Within r2SCAN, RbBF<sub>4</sub> (P4<sub>2</sub>/nmc) is found to have a centre of the filled Rb p states of -6.03 eV and a height of the F p band's lower edge above the Rb p band's upper edge of 1.09 eV.